DFT results

TaNb2B4 (Immm) by r²SCAN -> modulus of rigidity 217 GPa, Young's modulus 522 GPa
Pd2ZnAl (I4/mmm) by r²SCAN -> modulus of rigidity 42 GPa, Young's modulus 117 GPa
Y5Si4 (Pnma) by r²SCAN -> modulus of rigidity 45 GPa, Young's modulus 114 GPa
TiNbTe4 (C2/m) by r²SCAN+D4 -> modulus of rigidity 19 GPa, Young's modulus 47 GPa
KY2Au4 (I4/mmm) by r²SCAN -> modulus of rigidity 23 GPa, Young's modulus 59 GPa
SnTa3O6 (P63) by r²SCAN -> modulus of rigidity 59 GPa, Young's modulus 146 GPa
Co2GeSi3 (R-3m) by r²SCAN -> modulus of rigidity 67 GPa, Young's modulus 177 GPa
L21 Co2VGa by r²SCAN -> modulus of rigidity 108 GPa, Young's modulus 277 GPa
Hf3TaNi4AlSn3 (P-42m) by r²SCAN -> modulus of rigidity 89 GPa, Young's modulus 222 GPa
CoSbSe (P213) by r²SCAN+rVV10 -> modulus of rigidity 88 GPa, Young's modulus 210 GPa
Y2SiO4S (Pbcm) by r²SCAN -> modulus of rigidity 69 GPa, Young's modulus 167 GPa
Hf3Ta2Si3N (P63/mcm) by r²SCAN -> modulus of rigidity 135 GPa, Young's modulus 332 GPa
TiW3 (Cmcm) by r²SCAN -> modulus of rigidity 77 GPa, Young's modulus 210 GPa
Hf3NiAl8 (C2/m) by r²SCAN -> modulus of rigidity 86 GPa, Young's modulus 210 GPa
AuReN2 (R-3m) by r²SCAN -> modulus of rigidity 98 GPa, Young's modulus 260 GPa
MgRu3Os3Al2Si7 (P-1) by r²SCAN+rVV10 -> modulus of rigidity 127 GPa, Young's modulus 317 GPa
MgZn4O5 (I-4) by r²SCAN -> modulus of rigidity 43 GPa, Young's modulus 117 GPa
Li3LaGdNb19O32 (P1) by r²SCAN -> modulus of rigidity 53 GPa, Young's modulus 137 GPa
FeCo3Ga4 (P4/mmm) by r²SCAN -> modulus of rigidity 85 GPa, Young's modulus 216 GPa
GeOsS (P212121) by r²SCAN+rVV10 -> modulus of rigidity 128 GPa, Young's modulus 309 GPa
InSbTe2 (R-3m) by r²SCAN+rVV10 -> modulus of rigidity 25 GPa, Young's modulus 63 GPa
W4O11 (P2/c) by r²SCAN -> modulus of rigidity 49 GPa, Young's modulus 127 GPa
CsSnCl3 (Pnma) by r²SCAN+rVV10 -> modulus of rigidity 8 GPa, Young's modulus 22 GPa
Na6Li16Au7 (Fm-3m) by r²SCAN -> modulus of rigidity 15 GPa, Young's modulus 38 GPa